DFT results

Q: What does SevenNet-0 (machine-learned potential) give for In3GaAlP5 (space group R3m)?
A: The Hill-averaged shear modulus GH is 27.87 GPa, the E_VRH is 72.89 GPa, the c11 is 103.1 GPa, the c12 is 44.77 GPa, the c13 is 41.49 GPa and the c33 is 106.7 GPa.

Q: What does PET-OMat-S (machine-learned potential) give for FeNi2 (space group I4/mmm)?
A: The Hill-averaged shear modulus GH is 83.44 GPa, the E_VRH is 214.0 GPa, the c11 is 315.9 GPa, the c12 is 39.78 GPa, the c13 is 130.3 GPa and the c33 is 245.3 GPa.

Task: estimate the PET-OMAD-S+D3(BJ) (machine-learned potential) result for WMoS2Te2 (space group Cm).
Answer: Hill-averaged shear modulus GH 38.74 GPa, E_VRH 97.35 GPa and νH 0.256

Task: estimate the PET-OMat-S (machine-learned potential) result for Ru5Rh2 (space group C2/m).
Answer: Hill-averaged shear modulus GH 170.8 GPa, E_VRH 426.1 GPa, νH 0.247, polycrystalline longitudinal sound velocity 6.467 km/s, shear sound speed (polycrystalline) 3.747 km/s and ΘD (elastic) 515.3 K